DFT results

a-GaZnO (Ga:Zn = 2:1), Ga atom (neighbours O at 1.84, 1.84, 1.84 and 1.92 Å; nearest metal Ga at 3.03 Å; 4.82 Å from the defect) at an O vacancy (charge +1; the missing O was bonded to 2 Ga and 1 Zn; nearest metals Ga at 1.7 Å, Ga at 1.8 Å, Zn at 2.1 Å, Zn at 3.1 Å and Ga at 3.3 Å) by r²SCAN (remark: not checked against measurements; a learned potential made the glass; this method's Ga and In couplings were 30 to 70% too small in two measured radicals; the isotropic part lacks core polarization; this form is never the stable one in HSE06) -> isotropic hyperfine coupling a_iso of gallium-69 91.2 MHz, principal hyperfine parameter Aii(⁶⁹Ga), smallest by absolute value 89.3 MHz, intermediate-magnitude principal value of the ⁶⁹Ga hyperfine tensor 89.6 MHz, largest-magnitude principal component of the gallium-69 hyperfine interaction 94.8 MHz